RPBE predicts that a lone Fe adatom on stepped Ru(0001) at the B step (triangular microfacet) (remark: the same calculation in r2SCAN+rVV10 missed its lab check on metal adatoms) has a step-foot adsorption energy, E_ads = E(slab+atom) − E(slab) − E(atom) of -4.165 eV.

r2SCAN + transition-state theory predicts that V_O in a-In-Ga-Zn-O (In:Ga:Zn = 10:1:1) (177-atom model no. 1) (remark: a learned potential made the glass; not checked against measurements; a lower path may be missing) has a log₁₀(D / cm² s⁻¹) in charge state +2 at 100 °C of -21.8, a log₁₀(D / cm² s⁻¹) in charge state +2 at 200 °C of -17.4, a log₁₀(D / cm² s⁻¹) in charge state +2 at 300 °C of -14.5 and a log₁₀(D / cm² s⁻¹) in charge state +2 at 400 °C of -12.4.

r²SCAN gives an O atom (neighbours Zn at 1.93 Å (which has 2 O), Zn at 1.95 Å (4 O), Zn at 1.98 Å (4 O), Zn at 2.04 Å (4 O); 2.88 Å from the defect) at an O vacancy holding one H (charge -1; as H on metal; the missing O was bonded to 1 Ga and 3 Zn; nearest metals Zn at 1.5 Å, Ga at 1.7 Å, Zn at 2.0 Å, Zn at 2.3 Å and Ga at 3.4 Å) in amorphous In-Ga-Zn oxide (In:Ga:Zn = 1:3:6) (remark: such values missed their lab check; a learned potential made the glass; metals trap two of the electrons, and in HSE06 such forms are almost never as stable as charge +1) a ¹⁷O QCC (C_Q) of -2.62 MHz and an asymmetry parameter η of the electric field gradient tensor of 0.62.

HSE06 on r2SCAN+rVV10 geometries gives gadolinium-doped HfO2 in the polar Pca2_1 phase, Gd on 12.5% of cation sites with compensating V_O on 3.12% of O sites ((111) thin film, in-plane biaxial strain +2%, one Hf28Gd4O62 quasirandom supercell, homogeneous ferroelectric switching along the Pbcm path in which O²⁻ penetrates the cation planes) (remark: 4f levels left out) a calculated energy band gap (at the transition state) of 4.99 eV.

non-spin-polarized r2SCAN+rVV10//rev-vdW-DF2 in VASP gives the reaction Rh(MeCp)* → Rh(cyclo[C(CH2)CHCHCHCH])* + H* on Rh(100) (remark: the same calculation in rev-vdW-DF2 missed its lab check; these minima needn't be the lowest) a forward reaction barrier relative to the local minimum directly before the TS of 0.491 eV and a reverse barrier from the local minimum just after the transition state of 1.014 eV.

DD-r2SCAN gives the (O_i + H_i) complex in zinc-blende Si0.5Ge0.5 (#216) (alloy with ordered site occupancy, spin-only moment 0 μ_B at charge state +1, 1 μ_B at charge state 0, higher-energy metastable configuration at charge state +1) (remark: one charge is never the lowest (negative U)) a configuration coordinate displacement ΔQ for the +1/0 transition of 7.25 amu^½ Å and a largest atomic displacement between the +1 and 0 charge states of 1.08 Å.

r2SCAN+rVV10 predicts that the reaction Si* + 4 Hacac(g) → Si vacancy holding 4 H + Si(acac)4(g) at a top Si atom (originally bonded to 4 O) on amorphous SiO2 with 1.4 free OH groups per square nanometre (cell area 1.45 nm²) (remark: this method missed its lab check on which materials etch; a state may be metastable; another Si also takes a fifth neighbour, which the equation doesn't show; one patch of a glass that a learned potential made; the site is in a strained three-membered ring; the surface is metastable, as it has a lower form) has an overall ΔE per removed atom of -1.51 eV.

LAK on r2SCAN geometries gives a metal with a share of the trapped electrons at interstitial H (charge -1; with two electrons trapped on metals) in amorphous InGaZnO_x (In/Ga/Zn molar ratio 1/4/1) (remark: such values missed their lab check; a learned potential made the glass; some sites may ionize in a larger cell; most sites include a lasting rearrangement of the glass; most sites are probably less stable than at charge +1) a ⁷¹Ga nuclear quadrupole coupling constant C_Q (mean absolute value, 17 sites with Ga in that position) of 23.5 MHz, a smallest magnitude of the ⁷¹Ga quadrupole coupling constant C_Q over 17 sites where the metal is Ga of 9.0 MHz, a largest magnitude of the ⁷¹Ga quadrupole coupling constant C_Q over 17 sites where the metal is Ga of 34.8 MHz and a SD (1σ) of absolute ⁷¹Ga C_Q values (17 Ga sites) of 7.5 MHz.

r2SCAN on r2SCAN+rVV10 geometries gives an O atom (in C3H7O; bonded to C, and to 2 Zn of the surface) of the adsorbed product of the step Ti(OiPr)4 → Ti(OiPr)3* + OiPr* on bare wurtzite ZnO(10-10) surface (areal coverage of 0.75 per square nanometer) (remark: the product may have lower forms) a ground-state QTAIM charge of O of -1.19 e, an O Bader charge (core-hole state, incl. hole charge) of -0.73 e and an adsorbate Bader electron gain in the core-hole state (overstates charge transfer) of 0.27.

HSE06-D3(BJ) on r2SCAN+rVV10 geometries predicts that a bilayer of α-In2Se3-type In2S3 (fourfold side down) on α-In2Se3-type In2S3 (fourfold side up) in AcBbA AbBcA stacking (under 8 GPa of vertical compressive stress, atomic planes lettered upward, capitals mark anions) (remark: not checked against measurements; a layer's own planes slip at some shifts, so it may keep its form only by symmetry; sensitive to the layer spacing, which this method didn't relax) has an energy (enthalpy) relative to AcBbA BcCaB stacking of 607.95 meV per unit cell.

HSE06 ΔSCF on r2SCAN+rVV10 geometries predicts that a C atom (in a molecule with no bond to the surface; bonded to 2 C and Si) of intact adsorbed SiPh(OMe)3 on hydroxylated α-Al2O3(0001) termination with 15.3 μ-OH/nm² (areal coverage of 0.73 per square nanometer) (remark: its lab check passed, but had no case like this) has a C 1s binding energy (referenced to the vacuum level of the adsorbate-free surface, calibrated to one measured line) of 289.39 eV.

HSE06 ΔSCF on r2SCAN+rVV10 geometries predicts that a surface F atom (bonded to Si of the adsorbate; 0.1 Å above the adsorbate-free surface's top heavy atom) beside reacted Si2H6 (split into H4Si (with no bond to the surface) and FH2Si (with F from the slab, on Si)) on silicon (100) surface in the 2×1 reconstruction with one fluorine atom bonded to each dimer atom (areal coverage of 0.85 per square nanometer) (remark: its lab check passed, but had no case like this; other products may be lower) has a F 1s binding energy (referenced to the vacuum level of the adsorbate-free surface, calibrated to one measured line) of 691.88 eV.

HISS + one-dimensional multiphonon theory with HSE06 coupling predicts that a C_N center in sinoite (disilicon dinitride oxide) (spin state with total moment 1 μB for defect charge 0 and 0 μB for defect charge -1) (remark: other routes probably dominate; such values missed their lab check badly, and real capture can be far faster) has a σ_p(T = 300 K) for direct multiphonon capture of a hole at a defect of charge -1 of 1.9e-20 cm².

r²SCAN gives Si at the Σ17 (530)[001] symmetric tilt grain boundary in bcc W (most stable interstitial site, one solute atom per 0.88 nm²) (remark: this method missed its lab check) a segregation energy ΔE_seg from a bulk W substitutional site (negative if bound) of -1.32 eV.

r2SCAN with half a core hole gives an O atom (of a hydroxyl; neighbours Zn at 2.03 Å (which has 4 O), In at 2.15 Å (6 O), In at 2.29 Å (6 O); H at 1.011 Å; 1.01 Å from the defect) at interstitial H (charge +1; as a hydroxyl; nearest metals In at 2.6 Å, Zn at 2.7 Å, In at 2.7 Å, Ga at 2.7 Å and In at 3.0 Å) in amorphous InGaZnO_x (In/Ga/Zn molar ratio 2/1/2) (spectral broadening 1 eV, measured ZnO peak used as the energy calibration standard) (remark: not checked against measurements; a learned potential made the glass) a X-ray absorption cross-section σ at O K-edge peak 1 of 2 of 0.85 Mb and an absolute height of the 2nd of 2 peaks in the oxygen K-edge absorption spectrum of 1.60 Mb.

GGA-PBEsol predicts that Mg GB diffusion in fcc Al (along the Σ3(112)[1-10] STGB) (remark: the same calculation in r2SCAN missed its lab check; may depend on the cell's width) has an activation energy in the easiest direction minus the bulk value of -0.36 eV and an activation energy of the triple product sδD_gb minus that of bulk diffusion (easiest direction) of -0.56 eV.

r²SCAN gives an O atom (bonded to 2 In, 1 Ga and 1 Zn; 2.88 Å from the defect) at an O vacancy with one H 2.3 Å away (charge -1; as H on metal; the missing O was bonded to 2 In and 2 Ga; the metals nearest to the vacant site are In at 1.8 Å, Ga at 2.2 Å, In at 2.4 Å, Ga at 2.4 Å and In at 2.8 Å) in amorphous In-Ga-Zn oxide (In:Ga:Zn = 3:2:1) (remark: not checked against measurements; a learned potential made the glass; metals trap two of the electrons, and in HSE06 such forms are almost never as stable as charge +1; without the cell's charged background, about 0.2 eV higher per unit of positive charge; with the core hole its sign may differ) an O 1s binding energy shift without final-state effects, relative to the O average in the defect-free film of -0.03 eV and an initial-state O 1s core-level binding energy shift relative to the same atom in the defect-free structure of 0.36 eV.

r²SCAN predicts that the (V_Hf + W_Hf) complex in monoclinic hafnium dioxide (spin state with total moment 0 μB for defect charge -2 and 1 μB for defect charge -3) (remark: such energies were too low in their lab check) has a vertical emission energy for radiative electron capture at charge state -2 of 0.41 eV and a vertical absorption energy for exciting an electron from the defect at charge -3 to the conduction band of 2.18 eV.

r2SCAN+rVV10 gives the etch step *Ru + *Br → RuBr(g) (the Ru is an adatom, and takes Br from the terrace) on RuAl(110) surface carrying 1.0 Br atoms per nm² on its terrace (cell area 1.00 nm²) (remark: not checked against measurements; r2SCAN+rVV10's magnetism here may be an artefact) an E_act of 0.18 eV.

PBEsol on r2SCAN geometries predicts that a Ge_i center in ditantalum carbide (#164) (remark: not checked against measurements; it pushes an atom of C off its site) has a heat of solution of Ge from bulk germanium of 4.35 eV.

r2SCAN+rVV10 with HSE06 band edges predicts that a Mo_Ga center in ordered Ga0.5Al0.5Sb (#115) (alloy with an ordered atomic arrangement) has a zero-phonon line (ZPL) for hole capture at q = 0 of 0.65 eV, a Franck–Condon relaxation energy on hole trapping by the 0 charge state of 0.14 eV, a mean phonon energy of the q → q + 1 hole-capture transition with q = 0 of 18 meV, a HR factor S, lower limit (h⁺ capture, charge state 0) of 8.2, a classical barrier height E_b for nonradiative h⁺ capture at q = 0 of 0.44 eV and a PL band width W(300 K) for hole capture by the 0 state of 0.21 eV.

rev-vdW-DF2//r2SCAN+rVV10 predicts that the etch reaction CuCl2(s) + 2 NH3(g) → Cu(NH2)2(g) + 2 HCl(g) of periodic bulk crystal of CuCl2 (C2/m) (remark: only r2SCAN+rVV10 has a lab check's verdict) has an overall ΔE per removed atom of 2.88 eV.

r2SCAN+rVV10 gives the band of the N-H stretch of weakly hydrogen-bonded NH bonded to two Si (9 modes per cell) on β-Si3N4(0001) with 6.0 F and 6.0 NH per nm² (simulation cell of 1.5 nm²) an average length of the stretching bonds of 1.014 Å, a Cartesian spring constant between the bonded atoms along the internuclear axis of 41.4 eV/Å² and a H···F hydrogen bond distance of 2.27 Å.

r²SCAN predicts that an O atom (bonded to 3 Ga; 3.28 Å from the defect) at interstitial H (charge -1; as H on metal; nearest metals Ga at 1.5 Å, Ga at 2.7 Å, Ga at 2.8 Å, Ga at 2.9 Å and Ga at 3.1 Å) in amorphous In-Ga oxide (In:Ga = 1:5) (remark: such values missed their lab check; a learned potential made the glass; usually not the lowest form at this charge; the sign means little, as η is near 1) has a ¹⁷O QCC (C_Q) of -5.10 MHz and an asymmetry parameter η of the electric field gradient tensor of 0.97.